{"compound": "cadmium mercury selenide CdHgSe2", "space_group": "P-4m2", "method": "MACE-MPA-0 (machine-learned potential)", "lowest zone-center optical phonon frequency (negative if imaginary) [cm⁻¹]": 25.83}
{"compound": "In2PAs", "space_group": "P-4m2", "system": "under 0.5 GPa pressure", "method": "DFT (PBEsol)", "lowest zone-center optical phonon frequency (negative if imaginary) [cm⁻¹]": 54.68}
{"compound": "hexagonal LaBr3", "space_group": "P63/m", "method": "DFT (PBE)", "lowest zone-center optical phonon frequency (negative if imaginary) [cm⁻¹]": 66.22, "relative permittivity ε_r (electronic contribution, averaged over directions)": 4.391, "polarization-averaged long-wavelength refractive index": 2.095, "birefringence (n_e − n_o)": 0.111, "expt.": "LaBr3 (P63/m): refractive index 2.05 (Ce-doped)"}
{"compound": "intermetallic FeNi2", "space_group": "I4/mmm", "method": "PET-OMat-S (machine-learned potential)", "lowest zone-center optical phonon frequency (negative if imaginary) [cm⁻¹]": 174.5}
{"compound": "In3GaAs4", "space_group": "P-43m", "system": "on the lattice of In3GaSb4", "method": "PET-OMAD-S (machine-learned potential)", "lowest zone-center optical phonon frequency (negative if imaginary) [cm⁻¹]": 59.74}
{"compound": "NbCo6Ge4Si2", "space_group": "P-6m2", "method": "PET-OMat-S (machine-learned potential)", "lowest zone-center optical phonon frequency (negative if imaginary) [cm⁻¹]": -80.61}
{"compound": "SrLaGaO4", "space_group": "I4mm", "system": "-1% biaxial strain in the (100) plane", "method": "DFT (PBEsol)", "lowest zone-center optical phonon frequency (negative if imaginary) [cm⁻¹]": 94.64, "relative permittivity ε_r (electronic contribution, averaged over directions)": 4.484, "expt.": "unstrained SrLaGaO4 (tetragonal, I4/mmm): electronic permittivity 4.02 (along c, infrared reflectance)"}
{"compound": "fluorite-type CoSi2", "system": "uniaxially strained by +1.5% along [110]", "method": "DFT-LDA", "lowest zone-center optical phonon frequency (negative if imaginary) [cm⁻¹]": 332.2}
{"compound": "L12 Ni3Mn", "space_group": "Pm-3m", "method": "MACE-MPA-0 (machine-learned potential)", "lowest zone-center optical phonon frequency (negative if imaginary) [cm⁻¹]": 192.2}
{"compound": "Sb3N5", "space_group": "Imm2", "method": "PET-OMat-S (machine-learned potential)", "lowest zone-center optical phonon frequency (negative if imaginary) [cm⁻¹]": 109.3}
{"compound": "intermetallic CaTiGa4", "space_group": "P6/mmm", "method": "PET-OMat-S (machine-learned potential)", "lowest zone-center optical phonon frequency (negative if imaginary) [cm⁻¹]": -39.52}
{"compound": "hcp Mg", "system": "+3% (10-10) biaxial strain, out-of-plane dimension fixed", "method": "MEAM (force field)", "lowest zone-center optical phonon frequency (negative if imaginary) [cm⁻¹]": 125.8}
{"compound": "L10 CuNi", "space_group": "P4/mmm", "system": "+3% uniaxial strain along [100], other dimensions held", "method": "DFT (PBE)", "lowest zone-center optical phonon frequency (negative if imaginary) [cm⁻¹]": 181.0}
{"compound": "lead magnesium sulfide PbMgS2", "space_group": "I4/mcm", "method": "DFT (PBE)", "lowest zone-center optical phonon frequency (negative if imaginary) [cm⁻¹]": -55.00}
{"compound": "intermetallic MoCu5", "space_group": "P6322", "method": "PET-MAD-S 1.6 (machine-learned potential)", "lowest zone-center optical phonon frequency (negative if imaginary) [cm⁻¹]": 60.11}
{"compound": "hafnium zirconium titanium selenide HfZrTi2Se8", "space_group": "C222", "method": "DFT (PBEsol)", "lowest zone-center optical phonon frequency (negative if imaginary) [cm⁻¹]": -66.28}
{"compound": "Mo2SSe3", "space_group": "P-3m1", "method": "PBE+D3(BJ)", "lowest zone-center optical phonon frequency (negative if imaginary) [cm⁻¹]": 21.05}
{"compound": "Zn2SSe", "space_group": "P3m1", "system": "uniaxial strain ∥ [11-20]: +1.5%, transverse dimensions constant", "method": "PET-OMat-S (machine-learned potential)", "lowest zone-center optical phonon frequency (negative if imaginary) [cm⁻¹]": 62.45}
{"compound": "intermetallic FeCo2Ni", "space_group": "C2/m", "method": "PET-OMat-S (machine-learned potential)", "lowest zone-center optical phonon frequency (negative if imaginary) [cm⁻¹]": 118.9}
{"compound": "intermetallic Ni3CuAl2", "space_group": "P-6m2", "method": "MACE-MPA-0 (machine-learned potential)", "lowest zone-center optical phonon frequency (negative if imaginary) [cm⁻¹]": -74.87}
{"compound": "platinum nickel antimonide Pt3Ni3Sb2", "space_group": "P-4m2", "method": "PET-OMat-S (machine-learned potential)", "lowest zone-center optical phonon frequency (negative if imaginary) [cm⁻¹]": 39.77}
{"compound": "intermetallic ThGa2", "space_group": "P6/mmm", "system": "+0.75% (0001) biaxial strain", "method": "PET-OMat-S (machine-learned potential)", "lowest zone-center optical phonon frequency (negative if imaginary) [cm⁻¹]": 46.16}
{"compound": "gallium aluminum arsenide Ga3AlAs4", "space_group": "Pmm2", "system": "-2% (100) biaxial strain", "method": "GFN1-xTB (tight binding)", "lowest zone-center optical phonon frequency (negative if imaginary) [cm⁻¹]": 52.45}
{"compound": "AuInPtSn", "space_group": "F-43m", "method": "MACE-MPA-0 (machine-learned potential)", "lowest zone-center optical phonon frequency (negative if imaginary) [cm⁻¹]": 27.47}
{"compound": "hcp Al", "method": "DFT (PBEsol)", "lowest zone-center optical phonon frequency (negative if imaginary) [cm⁻¹]": 148.0}
{"compound": "alpha-Co", "system": "+0.8% (0001) biaxial strain", "method": "DFT (PBE)", "lowest zone-center optical phonon frequency (negative if imaginary) [cm⁻¹]": 150.1}
{"compound": "HfO2", "space_group": "P42/nmc", "method": "DFT (PBE)", "lowest zone-center optical phonon frequency (negative if imaginary) [cm⁻¹]": 63.71}
{"compound": "manganese boride MnB2", "space_group": "P6/mmm", "method": "r2SCAN meta-GGA", "remark": "not the ground state; doubtful", "lowest zone-center optical phonon frequency (negative if imaginary) [cm⁻¹]": 331.4}
{"compound": "wurtzite GaP", "space_group": "P63mc", "system": "uniaxial strain ∥ [11-20]: +1%, transverse dimensions constant", "method": "DFT (PBEsol)", "lowest zone-center optical phonon frequency (negative if imaginary) [cm⁻¹]": 73.69}
{"compound": "intermetallic CsAu", "space_group": "Pm-3m", "system": "uniaxially strained by -1.5% along [111]", "method": "DFT-LDA", "lowest zone-center optical phonon frequency (negative if imaginary) [cm⁻¹]": 67.58}
{"compound": "Cu2ZnGeTe4", "space_group": "I-42m", "system": "uniaxially strained by +3% along [001]", "method": "r2SCAN meta-GGA", "lowest zone-center optical phonon frequency (negative if imaginary) [cm⁻¹]": 56.34}
{"compound": "Hf4N4SO", "space_group": "Cm", "method": "SevenNet-0+D3(BJ) (machine-learned potential)", "lowest zone-center optical phonon frequency (negative if imaginary) [cm⁻¹]": 64.37}